DD-RSH-CAM (Thomas-Fermi range) run on amorphous In2O3 (remark: a learned potential made the glass; this method's gaps are too wide, to judge by measurements; larger cells give narrower gaps) finished: calculated band gap including tail states = 3.32 eV
binary-encounter-Bethe (BEB) theory on Hartree-Fock orbitals with an ωB97M-V threshold run on gaseous COCl2, name: carbonyl chloride (remark: not checked against measurements) finished: ionization rate constant Kiz for Maxwellian electrons at Te = 2 eV = 7.9e-17 m³/s, ionization rate constant Kiz for Maxwellian electrons at Te = 3 eV = 9.2e-16 m³/s, ionization rate constant Kiz for Maxwellian electrons at Te = 5 eV = 7.8e-15 m³/s, ionization rate constant Kiz for Maxwellian electrons at Te = 10 eV = 4.9e-14 m³/s
rev-vdW-DF2 run on RuF5 adsorbed on Ru/Si-terminated CsCl-type RuSi(110) (remark: some starts fell apart, so it may be short-lived) finished: nearest-neighbour distance from adsorbate Ru to surface Ru = 2.50 Å, smallest bond length between F of the adsorbate and Si of the surface = 1.70 Å, d_max(Ru-F) within the adsorbate = 2.40 Å
r²SCAN ΔSCF on HSE06 geometries run on dielectric stack of HfO2 on nitrided SiO2 on the (001) surface of silicon, O atom (bonded to 4 Hf at 2.04 to 2.25 Å; 4.5 Å into the amorphous HfO2 from the SiO2/HfO2 interface nearest the channel's upper face) in a stack (remark: atoms' shifts narrowly missed their lab check; one small model of the interface; includes this model's interface dipole) finished: O 1s CLS (ref. mean BE inside a-SiO2 on the upper channel surface) = -1.01 eV
rev-vdW-DF2 on r²SCAN+rVV10 geometries run on phosphosilicate glass (P/Si molar ratio 0.125, simulated as Si32P4O74), one CH4 molecule (remark: not checked against measurements; the glass is a bond-switching model; in some cells the gas only turns or shifts at the saddle, or counted from a lower form of the glass, or one of the path's saddles is unconfirmed, so the barrier may be too low) finished: median percolation barrier for permeation through 5 glass cells, each measured from the free gas = 1.37 eV, median diffusion barrier over 5 cells (highest point on the lowest-barrier path through the glass, relative to the lowest-energy site) = 1.63 eV
r²SCAN+rVV10 run on initially unmodified, bare monoclinic ZrO2(-111) in which 6.8 O per square nanometre have each given way to 2 Cl, removal of one surface atom as ZrCl4(g), 1.33 nm² cell (remark: not checked against measurements; a rebuilt layer, which a real surface needn't reach; an upper bound) finished: minimum removal energy over the sites sampled, any ligands coming from the surface = 1.13 eV
HSE run on 4H-SiC, (V_C–As_Si) defect complex, 4H polytype, charge 0, spin 1/2, on the hexagonal site of Si and the quasi-cubic site of C, about Cs symmetry, nucleus: Si with 3 C at 1.88 Å, with the most spin (remark: the isotropic part lacks core polarization) finished: ²⁹Si isotropic hf coupling (Axx + Ayy + Azz)/3 = -421 MHz, b(²⁹Si) (A∥ = a + 2b) = -50.7 MHz
optB88-vdW//rev-vdW-DF2 run on Si2H6(ads) → SiH3SiH2(ads) + H(ads) on Mo(110) at a Si precoverage of 10.7 nm⁻², 1.12 nm² cell (remark: the same calculation in rev-vdW-DF2 missed its lab check on clean surfaces' barriers) finished: barrier height from the adsorbed reactant to the transition state = 0.24 eV, activation energy of the reverse reaction from the separately adsorbed products = 1.28 eV, apparent activation energy relative to the gas-phase reactant = -0.23 eV
rev-vdW-DF2 run on an adlayer of CH3CH(CH3)O on N/Ti-terminated TiN(100), 1.07 nm² cell (remark: not checked against measurements; the surface itself rearranges; at best metastable in rev-vdW-DF2; a forced packing, past saturation) finished: average formation energy per adsorbate at a coverage of 8.4 nm⁻², relative to gas-phase CH4, H2O and H2 = 3.61 eV
transition-state theory on rev-vdW-DF2//r²SCAN+rVV10 run on bare Ru(0001), reaction Ru(C6H6)(chd) → Ru(chd)* + C6H6* (Ru(C6H6)(chd) = (benzene)(1,3-cyclohexadiene)ruthenium) at a full inhibitor layer of butanethiol (bound by BuSH → C4H9S* + ½ H2; 5.7 per nm²), 1.57 nm² cell, gas at 10 Pa (remark: not checked against measurements; a surface atom is drawn up, over an unknown barrier; from a constrained structure, not a true saddle; the final products' energy is unknown; the top may be a constrained point on the way into the layer; with estimated vibrations) finished: log₁₀ of the net reaction rate per surface site (s⁻¹) at 150 °C, side reactions ignored = -81.9, log₁₀ of the net reaction rate per surface site (s⁻¹) at 250 °C, side reactions ignored = -66.5, log₁₀ of the net reaction rate per surface site (s⁻¹) at 350 °C, side reactions ignored = -56.0
rev-vdW-DF2//r²SCAN+rVV10 run on EtSH adsorbed on bare α-Al2O3(0001), coverage 0.73 per nm², intact (remark: not checked against measurements) finished: Ead (negative values indicate attraction to the surface) = -1.29 eV
binary-encounter-Bethe (BEB) theory on Hartree-Fock orbitals with an ωB97M-V threshold run on gaseous Al(SiMe3)Cl, name: chloro(trimethylsilyl)aluminium (remark: not checked against measurements) finished: peak total electron-impact ionisation cross-section = 18.7 Å², electron energy at the ionization cross section maximum = 64 eV